Calculated properties

## orthorhombic rhodium silicide (RhSi) (#62), Br at a vacancy trap on the Rh sublattice, Br adjacent to 6 Si and 1 Rh, including the cost of creating the vacancy, HBr as Br source with H2 as by-product, elemental reservoir for the removed Rh
RPBE on rescaled r²SCAN geometries results
remark: not checked against measurements
solution energy (without zero-point energy): 5.57 eV
solution energy (with zero-point energy from r2SCAN): 5.58 eV

## a-InGaZnO4 cooled at a rate of 3 × 10¹² K/s, O atom (of a hydroxyl; neighbours Ga at 1.84 Å (which has 4 O), In at 2.12 Å (5 O); H at 1.004 Å; 1.0 Å from the defect) at interstitial H (charge +1; as a hydroxyl; nearest metals Ga at 2.4 Å, In at 2.6 Å, Zn at 2.7 Å, Zn at 2.7 Å and Ga at 2.9 Å), broadened by 1 eV, energy scale aligned to the experimental peak of ZnO
r²SCAN with a full core hole results
remark: such values missed their lab check; a learned potential made the glass
onset of the O K-edge absorption (where the cross-section reaches 0.25 Mb): 533.50 eV
centroid of the O K-edge absorption (over 528 to 548 eV): 539.56 eV
peak energy of the O K-edge absorption (1st of 4 peaks): 534.6 eV
peak energy of the O K-edge absorption (2nd of 4 peaks): 537.2 eV
peak energy of the O K-edge absorption (3rd of 4 peaks): 539.8 eV
peak energy of the O K-edge absorption (4th of 4 peaks): 543.7 eV

## 4H-SiC (#186), fluorine interstitial defect (F_i), 4H, q = +1
GGA-PBEsol results
distance from F to C (the nearest C): 1.49 Å
distance from F to Si (the nearest Si): 1.71 Å
distance from F to C (the 2nd nearest C): 2.28 Å
distance from F to Si (the 2nd to 3rd nearest Si): 2.41 Å

## hydroxylated bixbyite Y2O3(111) surface with a bridging OH density of 3.1 nm⁻², reaction O-H* + Y(MeCp)3 → O-Y(MeCp)2* + MeCpH (first ligand exchange), lateral cell area of 1.94 nm²
transition-state theory on rev-vdW-DF2//r²SCAN+rVV10 results
remark: r2SCAN+rVV10 missed its lab check on barriers; a higher saddle may lie on the way; the products lie above the transition state
log10 of the rate constant of crossing the barrier in s⁻¹ (from the adsorbed state, 100 °C): 2.1
log10 of the rate constant of crossing the barrier in s⁻¹ (from the adsorbed state, 200 °C): 4.4
log10 of the rate constant of crossing the barrier in s⁻¹ (from the adsorbed state, 300 °C): 5.9
log10 of the rate constant of crossing the barrier in s⁻¹ (from the adsorbed state, 400 °C): 7.0

## reaction NiCp(NO)* → Ni(cyclo[CCHCHCHCH])(NO)* + H* on Si-terminated NiSi2(111) precovered with 5.2 CH3 per nm², lateral cell area: 1.15 nm²
rev-vdW-DF2 results
remark: this method missed its lab check on clean surfaces' barriers; it binds differently on the clean surface
energy of the transition state less that on the clean surface, both relative to the gas: 0.74 eV

## an extra H atom in amorphous Ru70Ta30, in one cell, at the most stable site, with nearby atoms Ru 1.79, Ru 1.88, Ta 2.11, Ta 2.24 Å away, without zero-point energy
RPBE on rescaled r²SCAN geometries results
remark: the same calculation in r2SCAN missed its lab check on diffusion barriers; a learned potential made the glass
solution energy at the most stable site (per atom, from H2 gas): 0.05 eV

## SiO2/4H-SiC (polar faces), added Cl atom (bonded to 1 Si at 2.01 Å; 5.5 Å into the amorphous SiO2 from the interface at the Si face (0001) of 4H-SiC) at a Si dangling bond (backed by three O) with added Cl (charge 0; 5.0 Å into the amorphous SiO2 from the interface at the Si face (0001) of 4H-SiC) in a stack
r²SCAN ΔSCF on HSE06 geometries results
remark: atoms' shifts narrowly missed their lab check; one small model of the interface
core-level Cl 2p3/2 binding energy (from the valence band maximum of 4H-SiC, calibrated to one measured line): 198.49 eV

## (111) face of bare aluminum, ordered monolayer of the carboxylic acid C11H5F17O2 (R-COOH → RCOO* + ½ H2, R = 1H,1H,2H,2H-perfluorodecyl), 1-molecule cell, 2.9 molecules/nm²
r²SCAN+rVV10 on rev-vdW-DF2 geometries results
remark: this kind of calculation missed its lab check; such changes were mostly too negative; a thicker slab binds a little more weakly
change in work function on coating: 0.20 eV

## self-trapped holes (a peroxide at charge +2) in amorphous In-Zn oxide (In:Zn = 5:1), localized within a few Å of a VBM O site, initial d(O–In) = 2.16, 2.16, 2.25, 2.49 Å
HSE06 (relaxed in HSE06) results
remark: a learned potential made the glass; not checked against measurements, and a related check on crystals missed; one site in one model
transition level below conduction band (+2/0): 1.13 eV
transition level below conduction band (+2/+1): 0.87 eV
transition level below conduction band (+1/0): 1.38 eV
transition level above valence band (+2/0): 0.98 eV
transition level above valence band (+2/+1): 1.23 eV
transition level above valence band (+1/0): 0.73 eV

## an O vacancy near the interface of nitrided SiO2 on Si0.75Ge0.25(110) strained to Si, 3.4 Å into the amorphous SiO2 from interface 1, at a site bonded to 2 Si, Fermi level at the VBM of Si0.75Ge0.25, against O2 molecules
r²SCAN results
remark: one site in one model; not checked against measurements
formation energy (charge +2): 8.21 eV
formation energy (charge +1): 7.70 eV
formation energy (charge 0): 5.67 eV

## CH2CHCHCH on Hf/N-terminated HfN(100)
rev-vdW-DF2 results
shortest bond from adsorbate C to surface Hf: 2.29 Å
longest C-H bond length within the adsorbate: 1.11 Å
longest C-C bond length within the adsorbate: 1.47 Å

## cubic zinc sulfide (ZnS) (#216), shear plane (111), shear direction [11-2], remaining stresses zero
r²SCAN results
true shear stress (at 21% shear strain): 3.78 GPa
true shear stress (at 24.5% shear strain): 4.12 GPa
true shear stress (at 28% shear strain): 4.43 GPa
true shear stress (at 31.5% shear strain): 4.71 GPa
true shear stress (at 35% shear strain): 4.98 GPa
true shear stress (at 38.5% shear strain): 5.25 GPa

## monoclinic Ga2O3, lithium–zinc complex (Li_Ga–Zn_Ga), charge 0, spin 1/2, on the Ga site with 4 O at a mean 1.84 Å and the Ga site with 4 O at a mean 1.84 Å, about C1 symmetry, nucleus: Ga with 4 O at 1.83 to 1.86 Å, 3.2 Å from the atom with the most spin
r²SCAN on HSE06 geometries results
remark: the isotropic part lacks core polarization; in a test radical the isotropic part was over 25% off the all-electron value
isotropic ⁶⁹Ga hyperfine coupling a: -47.5 MHz
axial ⁶⁹Ga hyperfine coupling b (A∥ = a + 2b): 0.86 MHz

## Cu cluster of 2 atoms on the Si(111) surface, each top Si site bearing a single CH3
r²SCAN+rVV10 results
remark: this method missed its lab check; reactions weren't searched for, so a lower one may exist
energy of a form that breaks surface bonds, relative to the lowest intact form: 0.41 eV

## O vacancy with added N near the amorphous HfO2/amorphous SiO2 interface (model 2), in the amorphous HfO2, 0.3 Å away from interface 1
HISS results
remark: one site in one model; a lower structure may be missing; not checked against measurements
passivation reaction energy (negative if exothermic) exchanging atoms with N2 molecules (Fermi level at mid-gap of amorphous HfO2): 0.97 eV
passivation reaction energy (negative if exothermic) from NH3, releasing 3/2 H2 (Fermi level at mid-gap of amorphous HfO2): 2.19 eV

## a-InGaZnO (In:Ga:Zn = 1:1:4), O atom (bonded to 1 In and 3 Zn; 2.84 Å from the defect) at an O vacancy with one H 4.2 Å away (charge -1; as H on metal; the missing O was bonded to 1 In and 3 Zn; the metals nearest to the vacant site are Ga at 1.5 Å, In at 1.8 Å, Zn at 2.5 Å, Zn at 2.6 Å and Zn at 3.3 Å)
LAK on r²SCAN geometries results
remark: such values missed their lab check; a learned potential made the glass; metals trap two of the electrons, and in HSE06 such forms are almost never as stable as charge +1
quadrupole coupling C_Q of ¹⁷O: -1.58 MHz

## GaN(0001), with OH on three in four of the top Ga atoms and H2O on the rest, In atom (in C2H6In; bonded to 2 C, and to 2 O of the surface) of the adsorbed product of the step O-H* + InMe3 → O-InMe2* + CH4, coverage 0.95 per nm²
r²SCAN on r²SCAN+rVV10 geometries results
remark: the slab has an unscreened polarization field; the surface is metastable, as it has a lower form; the product may have lower forms
Bader charge of In (ground state): 1.49 e
Bader charge of In (with the core hole, counting its charge): 1.88 e
adsorbate's gain of Bader electrons with the core hole (which overstates the charge transfer): 0.22

## F_O in amorphous Ga-Zn oxide (Ga:Zn = 1:1), averaged over 3 sites where the replaced O was coordinated by 1 Ga and 3 Zn
HSE results
remark: a learned potential made the glass; not checked against measurements
Fermi level, counted upwards from the conduction band minimum, at which the ion takes two electrons and parts into a neutral O vacancy and a distant ion (charge +1): 0.21 eV

## bare monoclinic HfO2(-111), one impact of a neutral 25 eV Ar atom, incident at 55° from the normal, on a line that passes 1.80 Å from Hf 1.2 Å below the top and 1.58 Å from O 0.4 Å below the top, slab at 0 K, depths below the host's highest atom, negative above it
r²SCAN molecular dynamics results
remark: one trajectory, not a mean
depth of the projectile (at 1.2 fs): -2.89 Å
depth of the projectile (at 7.1 fs): -2.51 Å
depth of the projectile (at 13 fs): -2.14 Å
depth of the projectile (at 18.9 fs): -1.77 Å
depth of the projectile (at 24.8 fs): -1.40 Å
depth of the projectile (at 30.8 fs): -1.04 Å

## the reaction SiHCl3* → SiHCl2* + Cl* on Si-terminated tetragonal MoSi2(112) precovered with 6.5 Br per nm², 1.24 nm² cell
r²SCAN+rVV10//rev-vdW-DF2 results
remark: the same calculation in rev-vdW-DF2 missed its lab check on clean surfaces' barriers; the surface itself rearranges; the layer rearranges into a higher form than its reference, and a lower one may exist; the layer has a lower arrangement that the search missed; the barrier may be too high, as the path starts above the reactants' lowest state; counts from the reactant's rearranged layer; the top may be too high, as its layer is in a higher form than the reactant's
reverse activation barrier from the separately adsorbed products: 2.33 eV

## amorphous Ta3N5, reaction Ta-N + H2 → Ta-H + H-N of one molecule with one Ta-N bond, at one 2.15 Å bond picked as typical, with the attacked Ta bonded to 6 N, and the leaving N to 4 Ta at angles of 77°, 103° and 163° to the bond
r²SCAN+rVV10 results
remark: barely checked against measurements; a learned potential made the glass; probably about 0.2 eV too low, to judge by coupled cluster on molecules; the search is unsure in glasses with a metal; the attacked bond doesn't fully break
transition-state energy (relative to the free gas and the empty glass): 1.77 eV

## hydroxylated monoclinic ZrO2 (-111) facet with 4.5 μ-OH groups per nm², C atom (in C6H16HfN2; bonded to 3 H and N; one of 2 alike) of the adsorbed product of the step O-H* + O-Hf(NEtMe)3* → (O)2Hf(NEtMe)2* + HNEtMe (earlier: Hf(NEtMe)4 binds at O-H and loses NEtMe as HNEtMe), coverage = 0.75/nm2
r²SCAN+rVV10 results
remark: the product may have lower forms
shortest bond length C-H: 1.09 Å
longest bond length C-H: 1.10 Å
bond length C-N: 1.46 Å
height above the adsorbate-free surface's top heavy atom: 2.5 Å

## porous low-k organosilicate glass (SiCOH) with two methyl groups per three Si atoms (simulated as Si27C18O45H54), reaction Si-O + CH3OH → Si-OCH3 + H-O of one molecule with one Si-O bond, attack on Si bonded to 3 O and 1 C, cleaving one 1.64 Å bond to O that bridges 2 Si at 128°, site chosen for low TS energy
transition-state theory on r²SCAN+rVV10 results
remark: not checked against measurements; the glass is a bond-switching model; no tunnelling or back reaction
log10 of the prefactor in s⁻¹ (including the zero-point term, 25 °C): 13.0
log10 of the rate constant in s⁻¹ (once the molecule is beside the bond, 400 °C): 2.7
log10 of the rate per bond in s⁻¹ (in equilibrium with the gas at 1 bar, 400 °C): -1.4
log10 of the prefactor in s⁻¹ (including the zero-point term, 400 °C): 12.3
log10 of the rate constant in s⁻¹ (once the molecule is beside the bond, 900 °C): 6.6
log10 of the rate per bond in s⁻¹ (in equilibrium with the gas at 1 bar, 900 °C): 1.5

## a-SiO_x with x = 1.75 (simulation cell: Si40O70), reaction Si-Si + HBr → Si-Br + H-Si of one molecule with one Si-Si bond, one bond selected for low TS energy, r = 2.37 Å, CN(attacked Si) = 3 O + 1 Si, CN(leaving Si) = 3 O + 1 Si, angles to the bond at the leaving atom 107°, 110° and 112°
r²SCAN+rVV10 results
remark: the glass is a bond-switching model; other bonds change too
zero-point correction to the transition-state energy (relative to the free gas and the empty glass): 0.02 eV

## surface reaction Ni(PF3)4(ads) → Ni(PF3)3(ads) + PF3(ads) on Ni/Si-terminated NiSi(111) with preadsorbed Si at a coverage of 2.6 nm⁻², lateral cell area: 1.54 nm²
harmonic transition-state theory on RPBE//rev-vdW-DF2 results
remark: may be too fast, as any rise to the separated fragments isn't counted; the reactant is unbound in this method, so this means little
log10 of the forward rate constant in s⁻¹ (200 °C): -1.0
log10 of the forward rate constant in s⁻¹ (300 °C): 1.4
log10 of the forward rate constant in s⁻¹ (400 °C): 3.2

## amorphous In-Ga-Zn oxide (In:Ga:Zn = 1:1:2), Ga atom (bonded to 4 O; 3.33 Å from the defect) at an O vacancy (charge 0; the missing O was bonded to 1 Ga and 2 Zn; nearest metals Zn at 1.6 Å, Ga at 1.6 Å, Zn at 2.1 Å, Zn at 3.3 Å and Ga at 3.3 Å)
r²SCAN results
remark: such values missed their lab check; a learned potential made the glass; includes a lasting rearrangement of the glass; the sign means little, as η is near 1
quadrupole coupling C_Q of ⁷¹Ga: 7.1 MHz
field-gradient asymmetry η: 0.94

## Ge on Si's site near the interface of HfO2/SiO2 on Si(001), 1.2 Å into the amorphous SiO2 from interface 2, the first interface of SiO2 with HfO2, at a site bonded to 4 O
HISS results
remark: one site in one model; includes a wider rearrangement of the stack; the same calculation in HSE06 missed its lab check
effective correlation energy U (charge -1): -1.63 eV

## the aqueous oxidation of the Si-Si bond of SiH(SiH3)(OH)-SiH3 (a cluster model of silicon) by peracetic acid with HF, 3 further explicit waters, etchant at 1 mol/L, its parts already together, multistep oxidation
ωB97M-V/SMD//B3LYP-D4 results
remark: this method missed its lab check
Gibbs energy of the reactant complex relative to the separated reactants (25 °C): 16.0 kJ/mol
Gibbs energy of the first transition state relative to the separated reactants (Si-O forms and H transfer, 25 °C): 58.4 kJ/mol
Gibbs energy of the intermediate relative to the separated reactants (adduct, 25 °C): 54.1 kJ/mol
Gibbs energy of the second transition state relative to the separated reactants (Si-O forms, Si-Si breaks, O-O breaks and H transfer, 25 °C): 81.9 kJ/mol
Gibbs energy of the product complex relative to the separated reactants (25 °C): -515.1 kJ/mol

## Ge(100)-(2×1) surface made up of H–Ge–Ge–OH dimers with all OH groups on one side of the row, band of the O-H stretch of weakly hydrogen-bonded OH bonded to Ge (one mode per cell) at the reacting site after the step O-H* + HfCl4 → O-HfCl3* + HCl, A_cell = 1.3 nm²
GGA-PBEsol results
remark: the product may have lower forms
harmonic wavenumber: 3445 cm-1

## the reaction MoI4* → MoI3* + I* on Si-terminated Mo3Si(110) precovered with 7.4 Cl per nm², 1.35 nm² cell
rev-vdW-DF2 results
remark: this method missed its lab check on clean surfaces' barriers; the layer rearranges into a higher form than its reference, and a lower one may exist; it binds differently on the clean surface
energy of the transition state less that on the clean surface, both relative to the gas: 2.98 eV

## ferroelectric Pca2_1 HfO2(111) film sandwiched between Ru(0001) electrodes under short-circuit conditions, 6 cation planes thick, hcp Ru strained to fit the film, abrupt single-domain model, polarization counted from cubic fluorite, with 1/2 O removed for each outermost cation at its top interface, polarized away from the top interface
RPBE on r²SCAN+rVV10 geometries results
remark: not checked against measurements
out-of-plane electric field in the film (negative if it opposes the polarization): 2.5 MV/cm

## Ca-substituted polar orthorhombic HfO2 with Ca on 6.25% of cation sites and 3.12% of the O sites vacant to compensate it, -2% biaxially strained (001) film, disorder represented by a single Hf30Ca2O62 SQS, concerted polarization flip via Pbcm as the oxygens pass between cations from one side of their plane to the other
HSE06 on r²SCAN+rVV10 geometries results
remark: not checked against measurements
switching barrier: 151.1 meV per formula unit